Calculated properties

Si0.5Ge0.5(100)-2×1 capped with one F per dimer atom, etch step F2(g) → F (on a further Ge) + F (on its neighbour Si and the site's own Ge), with the surface's Si-Ge (the named bond) parted (the first reaction of F2 near the Ge-Si back bond of (*Si)2(*SiF)GeF), near the site: one Si atom starts bonded to Si at 2.35, Ge at 2.39, Ge at 2.40, Ge at 2.40 Å, 1.22 nm² cell / transition-state theory on RPBE//r2SCAN+rVV10 (remark: r2SCAN+rVV10 missed its lab check on barriers; another bond may react more easily; one random arrangement of the alloy) / log10 of the rate in s⁻¹ at which a free site reacts over the barrier with the gas at 1 Torr, 25 °C -2.1 / log10 of the rate in s⁻¹ at which a free site reacts over the barrier with the gas at 1 Torr, 250 °C 0.2 / log10 of the rate in s⁻¹ at which a free site reacts over the barrier with the gas at 1 Torr, 600 °C 1.5
clean β2(2×4)-reconstructed InAs(001), reaction SiH4(g) → SiH3* + H* (dissociative adsorption; SiH3 goes to the As atom and H to the In atom) at a threefold atom at the trench's edge and the dimer atom that it bears (bare In and bare As), periodic surface cell, 2.96 nm² / transition-state theory on rev-vdW-DF2//r2SCAN+rVV10 (remark: r2SCAN+rVV10 missed its lab check on barriers) / decadic logarithm of the rate per available site in 1/s, from the gas phase over the barrier, at 1 Torr and 400 °C -4.4 / decadic logarithm of the rate per available site in 1/s, from the gas phase over the barrier, at 1 Torr and 550 °C -3.0 / decadic logarithm of the rate per available site in 1/s, from the gas phase over the barrier, at 1 Torr and 700 °C -2.0 / log10 k (s⁻¹) for barrier crossing from the adsorbed state, 400 °C 2.8 / log10 k (s⁻¹) for barrier crossing from the adsorbed state, 550 °C 4.4 / log10 k (s⁻¹) for barrier crossing from the adsorbed state, 700 °C 5.6
(100) silicon with a 2×1 dimer reconstruction and every dimer atom singly H-terminated, etch step (*Si)2(*SiH)Si• + BCl3(g) → (*Si)2(*SiH)SiCl + BCl2(g) (the dangling bond taking Cl from BCl3), supercell cross-section 1.18 nm² / transition-state theory on rev-vdW-DF2//r2SCAN+rVV10 (remark: r2SCAN+rVV10 missed its lab check on barriers; semilocal DFT tends to lower or remove radicals' barriers; the products lie above the transition state) / log base 10 of the number of barrier crossings per second per open site from the gas at 25 °C and 1 Torr -8.9 / log base 10 of the number of barrier crossings per second per open site from the gas at 250 °C and 1 Torr -4.1 / log base 10 of the number of barrier crossings per second per open site from the gas at 600 °C and 1 Torr -1.3 / log₁₀ of the surface reaction rate constant k (s⁻¹) from the adsorbed state at 25 °C -7.6 / log₁₀ of the surface reaction rate constant k (s⁻¹) from the adsorbed state at 250 °C 1.4 / log₁₀ of the surface reaction rate constant k (s⁻¹) from the adsorbed state at 600 °C 6.1
(100) germanium with a 2×1 dimer reconstruction and every dimer atom singly Br-terminated, etch step (*Ge)2GeBr2 + HCl(g) → (*Ge)GeBr2Cl + *GeH (HCl breaking the Ge-Ge back bond; once the site has reacted with 1 Br2), supercell cross-section 1.28 nm² / transition-state theory on rev-vdW-DF2//r2SCAN+rVV10 (remark: r2SCAN+rVV10 missed its lab check on barriers; includes the strain of a crowded layer; one ligand starts as a bridge to another atom; other bonds change too) / log base 10 of the number of barrier crossings per second per open site from the gas at 25 °C and 1 Torr -9.9 / log base 10 of the number of barrier crossings per second per open site from the gas at 250 °C and 1 Torr -4.3 / log base 10 of the number of barrier crossings per second per open site from the gas at 600 °C and 1 Torr -1.2
α-cristobalite SiO2(101) terminated by 4.9 non-geminal single silanol groups per nm², reaction O-Mn(EtCp)* + H2S → O-Mn(SH)* + EtCpH (co-reactant's ligand exchange; following O-H* + Mn(EtCp)2 → O-Mn(EtCp)* + EtCpH; the grafted Mn is bonded to one O and one OH of the surface), periodic surface cell, 1.63 nm² / transition-state theory on RPBE//r2SCAN+rVV10 (remark: r2SCAN+rVV10 missed its lab check on barriers) / decadic logarithm of the rate per available site in 1/s, from the gas phase over the barrier, at 1 Torr and 100 °C -2.0 / decadic logarithm of the rate per available site in 1/s, from the gas phase over the barrier, at 1 Torr and 200 °C -1.1 / decadic logarithm of the rate per available site in 1/s, from the gas phase over the barrier, at 1 Torr and 300 °C -0.5 / decadic logarithm of the rate per available site in 1/s, from the gas phase over the barrier, at 1 Torr and 400 °C -0.1
ZrO2(-111) (monoclinic, fluorinated surface, 18.0 F/nm²), ligand transfer F* + AlCl(CH3)2 → CH3* + AlFCl(CH3), which hands CH3 to a top Zr atom (originally bonded to 5 F and 3 O; already with 2 CH3 in place of as many F), 1.33 nm^2 surface supercell / transition-state theory on ωB97M-V//r2SCAN+rVV10 (remark: r2SCAN+rVV10 missed its lab check on barriers; a higher saddle may lie on the way; a surface atom is also pulled from its site; the barrier may be largely the molecule's release from another site; the products lie above the transition state; the starting surface has a lower form; the surface is metastable, as it has a lower form) / log10 of the rate in s⁻¹ at which a free site reacts over the barrier with the gas at 1 Torr, 350 °C -2.6 / log10 k (k in s⁻¹) at 150 °C, starting from the adsorbed state -7.0 / log10 k (k in s⁻¹) at 250 °C, starting from the adsorbed state -3.3 / log10 k (k in s⁻¹) at 350 °C, starting from the adsorbed state -0.8
unpassivated clean GaSb(110) surface, reaction Bi(CH3)3(g) → Bi(CH3)2* + CH3* (dissociative adsorption; Bi(CH3)2 goes to the Sb atom and CH3 to the Ga atom) at two bonded surface atoms (bare Ga and bare Sb), periodic surface cell, 1.58 nm² / transition-state theory on r2SCAN+rVV10 (remark: this method missed its lab check on barriers; a higher saddle may lie on the way) / decadic logarithm of the rate per available site in 1/s, from the gas phase over the barrier, at 1 Torr and 400 °C -2.5 / decadic logarithm of the rate per available site in 1/s, from the gas phase over the barrier, at 1 Torr and 550 °C -1.8 / decadic logarithm of the rate per available site in 1/s, from the gas phase over the barrier, at 1 Torr and 700 °C -1.2 / log10 k (s⁻¹) for barrier crossing from the adsorbed state, 400 °C 3.7 / log10 k (s⁻¹) for barrier crossing from the adsorbed state, 550 °C 5.4 / log10 k (s⁻¹) for barrier crossing from the adsorbed state, 700 °C 6.6
hydroxyl-covered β-Ga2O3(010) surface bearing 5.8 terminal and 5.8 bridging OH groups nm⁻², reaction O-GaMe2* + O → O-GaOMe* + Me (ligand's substitution by a radical; following O-H* + GaMe3 → O-GaMe2* + CH4; the grafted Ga is bonded to one O and one OH of the surface), periodic surface cell, 1.37 nm² / transition-state theory on RPBE//r2SCAN+rVV10 (remark: not checked against measurements; a lower path may exist) / decadic logarithm of the rate per available site in 1/s, from the gas phase over the barrier, at 1 Torr and 100 °C 3.4 / decadic logarithm of the rate per available site in 1/s, from the gas phase over the barrier, at 1 Torr and 200 °C 3.5 / decadic logarithm of the rate per available site in 1/s, from the gas phase over the barrier, at 1 Torr and 300 °C 3.7 / decadic logarithm of the rate per available site in 1/s, from the gas phase over the barrier, at 1 Torr and 400 °C 3.8 / log10 k (s⁻¹) for barrier crossing from the adsorbed state, 100 °C 8.2 / log10 k (s⁻¹) for barrier crossing from the adsorbed state, 200 °C 9.2
hydroxylated α-Al2O3(0001) with 15.3 bridging OH per nm², reaction O-H* + SiH3Me → O-SiH2Me* + H2 (first ligand exchange), slab area 1.37 nm² per cell / transition-state theory on rev-vdW-DF2//r2SCAN+rVV10 (remark: r2SCAN+rVV10 missed its lab check on barriers; a higher saddle may lie on the way) / decadic logarithm of the rate of passage over the barrier (s⁻¹ per empty site) starting from gas at 1 Torr and 100 °C -10.0 / decadic logarithm of the rate of passage over the barrier (s⁻¹ per empty site) starting from gas at 1 Torr and 200 °C -7.7 / decadic logarithm of the rate of passage over the barrier (s⁻¹ per empty site) starting from gas at 1 Torr and 300 °C -6.2 / decadic logarithm of the rate of passage over the barrier (s⁻¹ per empty site) starting from gas at 1 Torr and 400 °C -5.2 / log10 k for the surface reaction of the adsorbed reactant (k in s⁻¹, 100 °C) -3.5 / log10 k for the surface reaction of the adsorbed reactant (k in s⁻¹, 200 °C) -0.4
clean GaAs(111)A-2×2, reaction Sb(CH3)3(g) → Sb(CH3)2* + CH3* (dissociative adsorption; Sb(CH3)2 goes to the Ga atom and CH3 to the As atom) at two bonded surface atoms (bare Ga and bare As), 1.66 nm² cell / transition-state theory on HSE06-D3(BJ)//r2SCAN+rVV10 (remark: r2SCAN+rVV10 missed its lab check on barriers; a structure isn't fully relaxed) / decadic logarithm of the rate per available site in 1/s, from the gas phase over the barrier, at 1 Torr and 400 °C -11.5 / decadic logarithm of the rate per available site in 1/s, from the gas phase over the barrier, at 1 Torr and 550 °C -9.1 / decadic logarithm of the rate per available site in 1/s, from the gas phase over the barrier, at 1 Torr and 700 °C -7.4 / log10 k (s⁻¹) for barrier crossing from the adsorbed state, 400 °C -7.2 / log10 k (s⁻¹) for barrier crossing from the adsorbed state, 550 °C -3.5 / log10 k (s⁻¹) for barrier crossing from the adsorbed state, 700 °C -1.0
amorphous Si3N4 with 4.3 NH2 and 4.3 NH per nm², etch step (*N)3Si(OH) + H2O(g) → (*N)2Si(OH)2 + *NH (H2O breaking the Si-N back bond), at the Si that starts bonded to O at 1.65, N at 1.73, N at 1.78 and N at 1.79 Å, whose 1.79 Å bond breaks, 1.16 nm² cell / transition-state theory on RPBE//r2SCAN+rVV10 (remark: r2SCAN+rVV10 missed its lab check on barriers; its edge-sharing tetrahedra may be unusually reactive; one patch of a glass that a learned potential made; one site of one small amorphous model; the surface is metastable, as it has a lower form) / log base 10 of the number of barrier crossings per second per open site from the gas at 250 °C and 1 Torr -6.7 / log base 10 of the number of barrier crossings per second per open site from the gas at 600 °C and 1 Torr -3.6 / log₁₀ of the surface reaction rate constant k (s⁻¹) from the adsorbed state at 25 °C -5.2 / log₁₀ of the surface reaction rate constant k (s⁻¹) from the adsorbed state at 250 °C 2.3
AlN(10-10) terminated by Al–NH2 and N–H groups (one per surface Al and N, respectively), reaction N-AlH2(NMe3)* + NH3 → N-AlH(NH2)(NMe3)* + H2 (co-reactant's ligand exchange; following N-H* + AlH3(NMe3) → N-AlH2(NMe3)* + H2; the grafted Al is bonded to one N and two NH2 of the surface), slab area 0.93 nm² per cell / transition-state theory on RPBE//r2SCAN+rVV10 (remark: r2SCAN+rVV10 missed its lab check on barriers) / decadic logarithm of the rate of passage over the barrier (s⁻¹ per empty site) starting from gas at 1 Torr and 100 °C -5.5 / decadic logarithm of the rate of passage over the barrier (s⁻¹ per empty site) starting from gas at 1 Torr and 200 °C -4.0 / decadic logarithm of the rate of passage over the barrier (s⁻¹ per empty site) starting from gas at 1 Torr and 300 °C -2.9 / decadic logarithm of the rate of passage over the barrier (s⁻¹ per empty site) starting from gas at 1 Torr and 400 °C -2.2
LaF3 (0001) surface, ligand transfer F* + HCOOH → HCOO* + HF, which hands HCOO to a top La atom (originally bonded to 9 F), 1.33 nm^2 surface supercell / transition-state theory on RPBE//r2SCAN+rVV10 (remark: r2SCAN+rVV10 missed its lab check on barriers; a lower path may exist; the products lie above the transition state; the saddle may be that of another motion) / log10 of the rate in s⁻¹ at which a free site reacts over the barrier with the gas at 1 Torr, 150 °C -4.5 / log10 of the rate in s⁻¹ at which a free site reacts over the barrier with the gas at 1 Torr, 250 °C -3.5 / log10 of the rate in s⁻¹ at which a free site reacts over the barrier with the gas at 1 Torr, 350 °C -2.9 / log10 k (k in s⁻¹) at 150 °C, starting from the adsorbed state 3.6 / log10 k (k in s⁻¹) at 250 °C, starting from the adsorbed state 5.2 / log10 k (k in s⁻¹) at 350 °C, starting from the adsorbed state 6.3
non-crystalline HfO2 with 6.7 F atoms per square nanometre, ligand transfer F* + SiCl3(CH3) → Cl* + SiFCl2(CH3), which hands Cl to a top Hf atom (originally bonded to 5 F and 1 O), 1.19 nm^2 surface supercell / transition-state theory on ωB97M-V//r2SCAN+rVV10 (remark: r2SCAN+rVV10 missed its lab check on barriers; one patch of a glass that a learned potential made; the barrier may be largely the molecule's release from another site; the surface is metastable, as it has a lower form) / log10 of the rate in s⁻¹ at which a free site reacts over the barrier with the gas at 1 Torr, 150 °C -1.5 / log10 of the rate in s⁻¹ at which a free site reacts over the barrier with the gas at 1 Torr, 250 °C -1.2 / log10 of the rate in s⁻¹ at which a free site reacts over the barrier with the gas at 1 Torr, 350 °C -0.9 / log10 k (k in s⁻¹) at 150 °C, starting from the adsorbed state 1.7 / log10 k (k in s⁻¹) at 250 °C, starting from the adsorbed state 3.7 / log10 k (k in s⁻¹) at 350 °C, starting from the adsorbed state 5.0
amorphous HfF4, ligand transfer F* + SiHCl(CH3)2 → H* + SiFCl(CH3)2, which hands H to a top Hf atom (originally bonded to 6 F), 1.39 nm² cell / transition-state theory on rev-vdW-DF2//r2SCAN+rVV10 (remark: r2SCAN+rVV10 missed its lab check on barriers; one site of one small amorphous model; the products lie above the transition state) / log10 of the rate in s⁻¹ at which a free site reacts over the barrier with the gas at 1 Torr, 150 °C -7.8 / log10 of the rate in s⁻¹ at which a free site reacts over the barrier with the gas at 1 Torr, 250 °C -6.5 / log10 of the rate in s⁻¹ at which a free site reacts over the barrier with the gas at 1 Torr, 350 °C -5.5 / log10 k (k in s⁻¹) at 150 °C, starting from the adsorbed state -2.6 / log10 k (k in s⁻¹) at 250 °C, starting from the adsorbed state 0.1 / log10 k (k in s⁻¹) at 350 °C, starting from the adsorbed state 2.0
hydroxylated anatase TiO2(001), with 4.7 terminal OH per nm², reaction O-Ti(OtBu)3* + H2O → O-Ti(OH)(OtBu)2* + tBuOH (co-reactant's ligand exchange; following O-H* + Ti(OtBu)4 → O-Ti(OtBu)3* + tBuOH; the grafted Ti is bonded to one O and one OH of the surface), 1.28 nm² cell / transition-state theory on HSE06-D3(BJ)//r2SCAN+rVV10 (remark: r2SCAN+rVV10 missed its lab check on barriers; the products lie above the transition state) / decadic logarithm of the rate per available site in 1/s, from the gas phase over the barrier, at 1 Torr and 100 °C 3.7 / decadic logarithm of the rate per available site in 1/s, from the gas phase over the barrier, at 1 Torr and 200 °C 3.2 / decadic logarithm of the rate per available site in 1/s, from the gas phase over the barrier, at 1 Torr and 300 °C 2.9 / decadic logarithm of the rate per available site in 1/s, from the gas phase over the barrier, at 1 Torr and 400 °C 2.8 / log10 k (s⁻¹) for barrier crossing from the adsorbed state, 100 °C 7.3 / log10 k (s⁻¹) for barrier crossing from the adsorbed state, 200 °C 8.4
ZnF2 (110) surface, ligand transfer F* + SiHCl(CH3)2 → H* + SiFCl(CH3)2, which hands H to a top Zn atom (originally bonded to 5 F), 1.65 nm^2 surface supercell / transition-state theory on rev-vdW-DF2//r2SCAN+rVV10 (remark: r2SCAN+rVV10 missed its lab check on barriers; a lower path may exist; the barrier may be largely the molecule's release from another site) / log10 of the rate in s⁻¹ at which a free site reacts over the barrier with the gas at 1 Torr, 150 °C -4.5 / log10 of the rate in s⁻¹ at which a free site reacts over the barrier with the gas at 1 Torr, 250 °C -3.6 / log10 of the rate in s⁻¹ at which a free site reacts over the barrier with the gas at 1 Torr, 350 °C -3.0 / log10 k (k in s⁻¹) at 150 °C, starting from the adsorbed state -3.0 / log10 k (k in s⁻¹) at 250 °C, starting from the adsorbed state -0.2 / log10 k (k in s⁻¹) at 350 °C, starting from the adsorbed state 1.8
otherwise unpassivated InN(10-10) surface, reaction In(CH3)3(g) + NH2* → NH(In(CH3)2)* + CH4(g) (exchange with a surface group; the two bonds swap partners) at a surface In atom, H adsorbed on a neighbouring N atom, 1.61 nm² slab cell / transition-state theory on HSE06-D3(BJ)//r2SCAN+rVV10 (remark: not checked against measurements; other bonds change too; the surface rearranged as it relaxed) / decadic logarithm of the rate per available site in 1/s, from the gas phase over the barrier, at 1 Torr and 550 °C 4.1 / decadic logarithm of the rate per available site in 1/s, from the gas phase over the barrier, at 1 Torr and 700 °C 3.5
adsorbate-free, TiO2-terminated (001) slab of tetragonal SrTiO3, etch step CH2F2(g) → CH2F (on 1 O and 1 Ti) + F (on 1 Ti) (CH2F2 breaking its C-F bond), 1.21 nm^2 surface supercell / transition-state theory on RPBE//r2SCAN+rVV10 (remark: not checked against measurements) / log10 of the rate in s⁻¹ at which a free site reacts over the barrier with the gas at 1 Torr, 25 °C -23.0 / log10 of the rate in s⁻¹ at which a free site reacts over the barrier with the gas at 1 Torr, 250 °C -12.7 / log10 of the rate in s⁻¹ at which a free site reacts over the barrier with the gas at 1 Torr, 600 °C -7.0
H-covered Ge(001)-2×1, reaction GaCl3(g) + H* → GaCl2* + HCl(g) (exchange with a surface group; the two bonds swap partners) at a surface Sn atom next to Ge, 2.56 nm² cell / transition-state theory on ωB97M-V//r2SCAN+rVV10 (remark: not checked against measurements) / decadic logarithm of the rate per available site in 1/s, from the gas phase over the barrier, at 1 Torr and 300 °C -2.6 / decadic logarithm of the rate per available site in 1/s, from the gas phase over the barrier, at 1 Torr and 400 °C -1.9 / decadic logarithm of the rate per available site in 1/s, from the gas phase over the barrier, at 1 Torr and 500 °C -1.3 / log10 k (s⁻¹) for barrier crossing from the adsorbed state, 300 °C 1.5 / log10 k (s⁻¹) for barrier crossing from the adsorbed state, 400 °C 3.3 / log10 k (s⁻¹) for barrier crossing from the adsorbed state, 500 °C 4.6
hydroxylated hexagonal La2O3(0001) at a coverage of 10.0 OH per nm², reaction O-ZrCl3* + H2O → O-ZrCl2(OH)* + HCl (co-reactant's ligand exchange; following O-H* + ZrCl4 → O-ZrCl3* + HCl; the grafted Zr is bonded to one O and two OH of the surface), periodic surface cell, 1.20 nm² / transition-state theory on rev-vdW-DF2//r2SCAN+rVV10 (remark: r2SCAN+rVV10 missed its lab check on barriers; the barrier may be largely the molecule's release from another site; the products lie above the transition state) / decadic logarithm of the rate per available site in 1/s, from the gas phase over the barrier, at 1 Torr and 200 °C 1.7 / decadic logarithm of the rate per available site in 1/s, from the gas phase over the barrier, at 1 Torr and 300 °C 2.0 / decadic logarithm of the rate per available site in 1/s, from the gas phase over the barrier, at 1 Torr and 400 °C 2.2 / log10 k (s⁻¹) for barrier crossing from the adsorbed state, 100 °C 1.1 / log10 k (s⁻¹) for barrier crossing from the adsorbed state, 200 °C 3.9 / log10 k (s⁻¹) for barrier crossing from the adsorbed state, 300 °C 5.6
amorphous Si2N2O surface bearing 1.7 NH2 groups, 3.4 OH groups and 3.4 NH groups per square nanometer, etch step (*NH)(*O)Si(OH)2 + H2O(g) → (*NH)Si(OH)3 + *OH (H2O breaking the Si-O back bond, with a neighbouring group of the surface as the proton's relay; once the site has reacted with 1 H2O), Si site, reactant r(Si-O) = 1.62, 1.63, 1.66 Å and r(Si-N) = 1.71 Å, rupture of the 1.66 Å bond, A_cell = 1.18 nm² / transition-state theory on HSE06-D3(BJ)//r2SCAN+rVV10 (remark: r2SCAN+rVV10 missed its lab check on barriers; its edge-sharing tetrahedra may be unusually reactive; one patch of a glass that a learned potential made; one site of one small amorphous model; the surface is metastable, as it has a lower form) / log base 10 of the number of barrier crossings per second per open site from the gas at 250 °C and 1 Torr -11.7 / log base 10 of the number of barrier crossings per second per open site from the gas at 600 °C and 1 Torr -6.4 / log₁₀ of the surface reaction rate constant k (s⁻¹) from the adsorbed state at 25 °C -22.5 / log₁₀ of the surface reaction rate constant k (s⁻¹) from the adsorbed state at 250 °C -7.8 / log₁₀ of the surface reaction rate constant k (s⁻¹) from the adsorbed state at 600 °C 0.1
otherwise H-terminated diamond (110) surface, reaction H(g) + CH3* → CH4(g) (abstraction by a radical) at a surface C atom, H adsorbed on a neighbouring C atom, 1.07 nm² slab cell / transition-state theory on ωB97M-V//r2SCAN+rVV10 with a CCSD(T) cluster correction (remark: r2SCAN+rVV10 missed its lab check on barriers) / decadic logarithm of the rate per available site in 1/s, from the gas phase over the barrier, at 1 Torr and 700 °C -0.4 / decadic logarithm of the rate per available site in 1/s, from the gas phase over the barrier, at 1 Torr and 900 °C 0.6 / decadic logarithm of the rate per available site in 1/s, from the gas phase over the barrier, at 1 Torr and 1100 °C 1.3